{"compound": "Si dangling bond (backed by two Si and one O) with added NH2 near the interface of La-doped HfO2/SiO2 on Si(001)", "system": "0.4 Å deep in Si, interface 4, bottom Si(001)/SiO2 interface", "method": "DFT (r2SCAN)", "remark": "one site in one model; its depth differs with its charge; this method missed its lab check", "d(N-H), q = 0 [Å]": 1.009, "harmonic ν(N-H) at charge state 0 [cm^-1]": 3589, "anharmonic N-H stretch wavenumber, charge state 0 [cm^-1]": 3445, "harmonic N–D stretching frequency, charge state 0 [cm^-1]": 2623, "anharmonically corrected N-D stretch wavenumber for charge state 0 [cm^-1]": 2545}
{"compound": "an O vacancy with added NH near the interface of amorphous SiO2 on β-Ga2O3(-201)", "system": "1.0 Å into the β-Ga2O3 from interface 1", "method": "DFT (r2SCAN)", "remark": "one site in one model; this method missed its lab check", "d(N-H), q = 0 [Å]": 1.022, "harmonic ν(N-H) at charge state 0 [cm^-1]": 3437, "anharmonic N-H stretch wavenumber, charge state 0 [cm^-1]": 3294, "harmonic N–D stretching frequency, charge state 0 [cm^-1]": 2511, "anharmonically corrected N-D stretch wavenumber for charge state 0 [cm^-1]": 2434}